Computed values

[r2SCAN+D3(BJ)-ATM] Al2S3 (Cc) (remark: doubtful: it includes the strain energy of another functional's geometry): formation energy = -1.31 eV per atom; vs measured: Al2S3 (P61): formation enthalpy = -172.9 kcal/mol, or -1.5 eV/atom (298 K, combustion microbomb calorimetry)
[DFT (r2SCAN)] CoRu3Pd4Si4 (I-42m): formation energy = -0.36 eV per atom
[DFT-PBEsol] Au4CuGa (Cmmm): formation energy = -0.10 eV per atom
[DFT-PBEsol] ZnSnO3 (zinc tin trioxide) (R32): formation energy = -1.58 eV per atom
[WC] Li2LaYSe4 (P2/m): formation energy = -1.72 eV per atom
[DFT-PBEsol] WMo2AlC2 (P63/mmc): formation energy = -0.07 eV per atom
[AM05] Ru6GeSi2 (P-6): formation energy = -0.22 eV per atom
[DFT (r2SCAN)] Ag2MnGeS4 (I-4): formation energy = -0.55 eV per atom
[vdW-DF2] MnHfO3 (R-3) (remark: doubtful: it includes the strain energy of another functional's geometry): formation energy = -3.09 eV per atom
[r2SCAN+rVV10] Au3InSb2 (I4/mmm) (remark: doubtful: it includes the strain energy of another functional's geometry): formation energy = -0.10 eV per atom
[PET-OMat-S (machine-learned potential)] TiMoInC (P63mc): formation energy = -0.43 eV per atom
[MACE-MPA-0 (machine-learned potential)] SrCdSbH (P3m1): formation energy = -0.56 eV per atom
[DFT (LDA)] MoSSe (P21/m) (remark: doubtful: it includes the strain energy of another functional's geometry): formation energy = -0.77 eV per atom
[PET-OMAD-S (machine-learned potential)] ordered HgS0.25Se0.25Te0.5 (Amm2): formation energy = -0.15 eV per atom
[OFR2] Hf2ZrCN2 (P3m1): formation energy = -1.73 eV per atom
[DFT (r2SCAN)] ordered YAgTe1.5Se0.5 (Cm): formation energy = -1.18 eV per atom